Calculated properties

With MACE-MPA-0 (machine-learned potential), we obtain for Eu2ZnH6 (P-3m1) a shear modulus (VRH average) of 47.50 GPa, an E_Hill of 110.0 GPa, an elastic stiffness coefficient c11 of 119.9 GPa, an elastic stiffness coefficient c12 of 30.43 GPa, an elastic stiffness coefficient c13 of 19.28 GPa and an elastic stiffness coefficient c33 of 105.9 GPa.
Calculations on TiAlN2 (P3m1) with DFT (r2SCAN) yield a unit-cell edge length a of 3.163 Å, a lattice parameter c of 5.247 Å, a ρ of 3.758 g/cm³ and a mean nearest-neighbour (NN) spacing of 1.922 Å.
Calculations on LaMoN3 (Ama2) (fixed YMoN3 cell) with GW (G0W0@r²SCAN) yield an onset of the high-absorption region (α ≥ 10/μm) of 3.005 eV, a reflectance at 589 nm of 25.51 %, a refractive index at 589 nm of 3.041, a k at 589 nm of 0.001, a refractive index at 193 nm of 2.378 and a k at 193 nm of 1.647.
With DFT (PBEsol), we obtain for Y2SbO2 (I4/mmm) a near-Fermi-level density of states (DOS, window half-width ≈ 0.2 eV) of 0.131 states/eV per atom.
Calculations on Sn2Zn3Te2O3 (P1) with DFT (r2SCAN) yield an enthalpy of formation of -0.88 eV atom⁻¹.
Calculations on FeAu9Cu2 (P4/mmm) with DFT (r2SCAN) yield a magnetic moment of 0.27 μB/atom.
Calculations on C16H4Br4N4 (P-1) ((100) plane strained biaxially by +1.2%) with HSEsol yield a calculated lowest direct band-gap energy E_dir of 2.326 eV and a hole conductivity effective mass (directional harmonic mean) of 1.244 mₑ.
With PET-OMAD-S (machine-learned potential), we obtain for YTi2S4I (P4/mmm) ((001) plane strained biaxially by -2%) a total energy per atom referenced to zero strain of 13.53 meV/atom and an avg. in-plane stress (+ = tension) of -4.576 GPa.